Calculated properties

When Ar (solid, Fm-3m) at ambient pressure is measured, the electron mass is 0.45 m_e (from Wannier series of CH3I impurity, impurity exciton spectra). According to HSE06+D3, face-centered cubic Ar (under 3 GPa pressure) has a mean electron mass of 0.50 electron masses.
According to PET-OMat-S (machine-learned potential), Co3MoTi4 (P4/mmm) has a volume of 14 Å³ per atom.